DFT results

TlNb3O6 (space group R-3) by r²SCAN+rVV10 => magnetic moment 0.00 μB/atom
La3MgN (space group Pm-3m) by r²SCAN+rVV10 => magnetic moment 0.00 μB/atom